DFT results

r2SCAN+rVV10 gives LuHfO$_2$N [Pnma] a net magnetic moment μ of 0.00 μB/atom.
r2SCAN+D4 predicts that PTeO$_4$F [P$\bar{1}$] has a net magnetic moment μ of 0.00 μB/atom.
r2SCAN+rVV10 predicts that SrSiH$_2$ [P2$_1$/m] has a net magnetic moment μ of 0.00 μB/atom.
DFT (r2SCAN) predicts that PbZn$_3$Ga$_2$O$_8$ [C2/m] has a net magnetic moment μ of 0.00 μB/atom.
DFT (r2SCAN) gives Sr14(O2)15 [P-1] a net magnetic moment μ of 0.00 μB/atom.
r2SCAN0 predicts that CsCaAlF$_6$ [F$\bar{4}$3m] has a net magnetic moment μ of 0.00 μB/atom.
DFT (r2SCAN) gives Na2Si2S5 [Cmcm] a net magnetic moment μ of 0.00 μB/atom.
r2SCAN+rVV10 gives CaMnNH [R$\bar{3}$m] a net magnetic moment μ of 0.00 μB/atom.